- intermetallic Co₄PtAl₅ (P4/mmm), (110) slab, 7.9 Å film: r2SCAN density of states N(E) averaged over approximately EF ± 0.2 eV 0.401 states/eV per atom, degree of spin polarisation around EF -28.42 %, maximum local spin moment 1.260 μ_B
- CaAgGe2, (010) film, about 8 Å thick (on the ordered crystal's own axes), with Au for the outermost Ag: HSE06 density of states N(E) averaged over approximately EF ± 0.2 eV 0.389 states/eV per atom
- intermetallic Nb₆Cr₇ (R3̄m), (101̄1) slab, 12.5 Å film: HSE06 density of states N(E) averaged over approximately EF ± 0.2 eV 0.669 states/eV per atom
- intermetallic BaSr₂Pd₂ (Cmc2₁), (110) slab, 13.2 Å film: r2SCAN density of states N(E) averaged over approximately EF ± 0.2 eV 0.490 states/eV per atom
- intermetallic CaPtAuAl₂ (P4/nmm), (100) slab, 8.6 Å film: PBEsol (remark: doubtful) density of states N(E) averaged over approximately EF ± 0.2 eV 0.599 states/eV per atom
- intermetallic Sc₃Pt₂Ga₃ (P6̄2m), (101̄0) slab, 18.3 Å film: r²SCAN+SOC density of states N(E) averaged over approximately EF ± 0.2 eV 0.557 states/eV per atom
- rubidium arsenide (Rb₃As₂) (C2/c): HISS density of states N(E) averaged over approximately EF ± 0.2 eV 0.973 states/eV per atom
- Ba4PtP, (001) film, about 10 Å thick (on the ordered crystal's own axes), with Pd for the outermost Pt: HSEsol density of states N(E) averaged over approximately EF ± 0.2 eV 0.707 states/eV per atom
- PdIn, (001) film, about 10 Å thick, with Sn for the outermost In: PBEsol (remark: doubtful) density of states N(E) averaged over approximately EF ± 0.2 eV 0.362 states/eV per atom
- gold indium antimonide (Au₃In₄Sb₂) (Immm): mBEEF (remark: doubtful) density of states N(E) averaged over approximately EF ± 0.2 eV 0.270 states/eV per atom
- intermetallic ScHfAu₄ (P4/mmm), (110) slab, 9.9 Å film: r2SCAN (remark: doubtful: the k-mesh, or the interpolation on it, may be too coarse) density of states N(E) averaged over approximately EF ± 0.2 eV 0.542 states/eV per atom
- Fe4Zn3 (I4/mmm), (101) surface, 8.6 Å film: WC density of states N(E) averaged over approximately EF ± 0.2 eV 0.799 states/eV per atom, degree of spin polarisation around EF -36.88 %, maximum local spin moment 2.946 μ_B
- intermetallic TaAu₂Cu (P4/mmm): r2SCAN density of states N(E) averaged over approximately EF ± 0.2 eV 0.504 states/eV per atom, Fermi-surface average of vF 6.757 10⁵ m/s
- intermetallic La₃AuZn₂, thin (110)-oriented layer, about 8 Å thick, with Cu for the outermost Au: PBEsol density of states N(E) averaged over approximately EF ± 0.2 eV 1.115 states/eV per atom
- intermetallic HfZrAuAg (P4mm), (110) slab, 4.9 Å film: r²SCAN+SOC density of states N(E) averaged over approximately EF ± 0.2 eV 0.928 states/eV per atom
- barium palladium germanide (BaPdGe₃) (I4mm), (100) slab, 4.5 Å film: PBEsol density of states N(E) averaged over approximately EF ± 0.2 eV 0.673 states/eV per atom
- Zr6CuAs2, (10-10) film, about 13 Å thick (on the ordered crystal's own axes), with Hf for the outermost Zr: PBEsol density of states N(E) averaged over approximately EF ± 0.2 eV 0.951 states/eV per atom
- intermetallic Sc₅Rh₆Ga (Immm), (001) slab, 13.3 Å film: r²SCAN+SOC density of states N(E) averaged over approximately EF ± 0.2 eV 0.567 states/eV per atom
- intermetallic LaPtPdIn, thin (101̄0)-oriented layer, about 8 Å thick: rev-vdW-DF2 density of states N(E) averaged over approximately EF ± 0.2 eV 0.594 states/eV per atom
- intermetallic ZrAg₂ (I4/mmm), (100) slab, 7.0 Å film: r²SCAN+SOC density of states N(E) averaged over approximately EF ± 0.2 eV 0.938 states/eV per atom
- intermetallic Ru₂PtGa₃ (P4/mmm), (101) slab, 8.6 Å film: r2SCAN density of states N(E) averaged over approximately EF ± 0.2 eV 0.515 states/eV per atom
- WMo₂Ge₄Si₂ (Fmm2), (100) slab, 9.2 Å film: LDA density of states N(E) averaged over approximately EF ± 0.2 eV 0.618 states/eV per atom
- potassium vanadium bromide (K₂VBr₆) (C2/m): vdW-DF2 density of states N(E) averaged over approximately EF ± 0.2 eV 0.541 states/eV per atom, degree of spin polarisation around EF 99.80 %, maximum local spin moment 1.290 μ_B
- Y₆CSe₅ (C2/m), (010) slab, 17.8 Å film: LDA density of states N(E) averaged over approximately EF ± 0.2 eV 0.548 states/eV per atom